DFT (PBEsol) predicts that WSe3O12 [C2] (+2% uniaxial strain along [001]) has a strain energy per atom of 2.315 meV atom⁻¹ and a uniaxial stress (+ tensile, − compressive) of 4.109 GPa.
SOGGA gives Hg$_{4}$ZnSeTe$_{4}$ [I$\bar{4}$m2] (+2% biaxial strain in the (001) plane) a strain energy per atom of 3.251 meV atom⁻¹ and an average in-plane stress (σ$_{xx}$ + σ$_{yy}$)/2 (tensile > 0) of 0.815 GPa.
DFT (r2SCAN) predicts that CaCdNb4O12 [C2/m] (-0.5% uniaxial strain along [010]) has a strain energy per atom of 0.201 meV atom⁻¹ and a uniaxial stress (+ tensile, − compressive) of -0.913 GPa.
MACE-MPA-0 (machine-learned potential) predicts that MoIrCo$_{5}$Al [Amm2] (-1.5% biaxial strain in the (100) plane, other dimensions held) has a strain energy per atom of 8.533 meV atom⁻¹ and an average in-plane stress (σ$_{xx}$ + σ$_{yy}$)/2 (tensile > 0) of -7.946 GPa.
MACE-MPA-0 (machine-learned potential) gives RbVBr$_{3}$ [P6$_{3}$/mmc] (+1.5% uniaxial strain along [1-100]) a strain energy per atom of 0.520 meV atom⁻¹ and a uniaxial stress (+ tensile, − compressive) of 0.331 GPa.
PET-OMat-S (machine-learned potential) gives CdZn$_{4}$S$_{2}$Se$_{3}$ [Imm2] (-1% biaxial strain in the (100) plane) a strain energy per atom of 1.619 meV atom⁻¹ and an average in-plane stress (σ$_{xx}$ + σ$_{yy}$)/2 (tensile > 0) of -1.111 GPa.
MS0 gives AuPbBi [P3m1] (-1% biaxial strain in the (0001) plane) (remark: doubtful) a strain energy per atom of 1.163 meV atom⁻¹.
DFT (PBEsol) gives MgCd$_{2}$Hg$_{2}$Te$_{5}$ [Imm2] (+3% biaxial strain in the (001) plane) a strain energy per atom of 6.815 meV atom⁻¹ and an average in-plane stress (σ$_{xx}$ + σ$_{yy}$)/2 (tensile > 0) of 1.065 GPa.